We ran PBE+D3(BJ) on a freestanding sheet of MoSSe (space group P$\bar{3}$m1) (1-layer) and found that its calculated min. direct gap is 1.677 eV.

We ran DFT (PBE) on TiGe$_{2}$(010) (space group Immm) (8.8 Å slab) (remark: doubtful: it includes the strain energy of another functional's geometry) and found that its surface energy σ is 1.25 J/m².